{"compound": "ZrPtS₄", "space_group": "P2/m", "method": "PET-MAD-S 1.6+D3(BJ) (machine-learned potential)", "Hill shear modulus [GPa]": 24.64, "Young's modulus (Voigt–Reuss–Hill average) [GPa]": 60.91, "ν_H": 0.236}
{"compound": "cubic GaP", "method": "PBE+D3(BJ)", "Hill shear modulus [GPa]": 50.28, "Young's modulus (Voigt–Reuss–Hill average) [GPa]": 126.2, "stiffness matrix element C11 [GPa]": 132.2, "stiffness matrix element C12 [GPa]": 62.94, "stiffness matrix element C44 [GPa]": 64.53, "observed": "shear modulus = 56.5 GPa, Young's modulus = 142 GPa, C11 = 141.2 GPa (cubic ZnS structure), C12 = 62.53 GPa (zincblende, single crystal, 300 K, n-type, 1-8e16 cm-3), C44 = 70.3 GPa (zincblende, 300 K)"}
{"compound": "CuAu-ordered GaAlAs₂", "method": "GFN1-xTB (tight binding)", "Hill shear modulus [GPa]": 29.38, "Young's modulus (Voigt–Reuss–Hill average) [GPa]": 76.08, "relative total energy (Pmc21 phase taken as zero) [meV/atom]": -3.19}
{"compound": "cubic perovskite PbTiO₃", "method": "optB88-vdW", "Hill shear modulus [GPa]": 95.20, "Young's modulus (Voigt–Reuss–Hill average) [GPa]": 242.1, "stiffness matrix element C11 [GPa]": 288.4, "stiffness matrix element C12 [GPa]": 120.6, "stiffness matrix element C44 [GPa]": 103.6, "observed": "C11 = 234 GPa (cubic paraelectric, 783 K), C44 = 62 GPa (cubic paraelectric, 783 K); PbTiO3 (P4mm): Young's modulus = 81 GPa (298 K)"}